DFT results

| formula | space group | case | method | cell volume per atom [Å^3/atom] |
|---|---|---|---|---|
| AlO3Ti | Pnma | - | SevenNet-0 (machine-learned potential) | 9 |
| Re3TaTi | Fmm2 | at 10 GPa | r2SCAN | 15 |